crystal & symmetry & system & functional & result \\
\hline
Co$_{2}$AgCu$_{2}$In & P3m1 & - & PBEsol+DMFT & largest lasting moment of a d shell in the paramagnet 0.747 μB; largest instantaneous moment of a d shell 1.534 μB; mass enhancement of the quasiparticles 2.397 \\
Sr$_{3}$Ni & P6$_{3}$22 & - & PBEsol+DMFT & largest lasting moment of a d shell in the paramagnet 0.000 μB; largest instantaneous moment of a d shell 0.768 μB; mass enhancement of the quasiparticles 1.013 \\
Ni$_{2}$Cu$_{5}$ & R$\bar{3}$m & - & PBEsol+DMFT & largest lasting moment of a d shell in the paramagnet 0.268 μB; largest instantaneous moment of a d shell 1.016 μB; mass enhancement of the quasiparticles 1.846 \\
Fe$_{5}$B$_{2}$Ga & I4/mcm & fixed Fe$_{5}$B$_{2}$Si cell & PBEsol+DMFT & largest lasting moment of a d shell in the paramagnet 0.957 μB; largest instantaneous moment of a d shell 1.936 μB; mass enhancement of the quasiparticles 2.274 \\
LaCoPtSi$_{2}$ & P4/nmm & fixed LaIrPtSi$_{2}$ cell & PBEsol+DMFT & largest lasting moment of a d shell in the paramagnet 0.370 μB; largest instantaneous moment of a d shell 1.436 μB; mass enhancement of the quasiparticles 1.472 \\
Ti$_{2}$CoAl$_{3}$ & Cmmm & - & PBEsol+DMFT & largest lasting moment of a d shell in the paramagnet 0.517 μB; largest instantaneous moment of a d shell 1.656 μB; mass enhancement of the quasiparticles 1.456 \\
CoPd$_{3}$Ni & Cm & - & PBEsol+DMFT & largest lasting moment of a d shell in the paramagnet 1.872 μB; largest instantaneous moment of a d shell 1.987 μB \\
Li2ScRuO6 & Fm-3m & - & PBEsol+DMFT & largest lasting moment of a d shell in the paramagnet 0.286 μB; largest instantaneous moment of a d shell 1.721 μB; mass enhancement of the quasiparticles 1.168 \\
TiCo2Ga & Fm-3m & - & PBEsol+DMFT & largest lasting moment of a d shell in the paramagnet 0.372 μB; largest instantaneous moment of a d shell 1.577 μB; mass enhancement of the quasiparticles 1.709 \\
Mn$_{2}$N & Pnnm & -1% biaxial strain parallel to (001) & PBEsol+DMFT & largest lasting moment of a d shell in the paramagnet 2.514 μB; largest instantaneous moment of a d shell 3.033 μB \\
Co$_{6}$TiSi$_{4}$ & P$\bar{6}$m2 & under 8 GPa & PBEsol+DMFT & largest lasting moment of a d shell in the paramagnet 0.154 μB; largest instantaneous moment of a d shell 1.601 μB; mass enhancement of the quasiparticles 1.364 \\
MnFe$_{5}$CoNi & Immm & -1.5% biaxial strain parallel to (001) & PBEsol+DMFT & largest lasting moment of a d shell in the paramagnet 2.124 μB; largest instantaneous moment of a d shell 2.797 μB \\